DFT results

When a two-dimensional (2D) nanosheet of 1T-chromium ditelluride [P-3m1] (5-layer stack) is calculated with vdW-DF-C09, the workfunction is 5.16 eV.
When the (010) face of PtPdSi2 [Pmc21] (18.3 Å slab) is calculated with vdW-DF, the workfunction is 4.64 eV.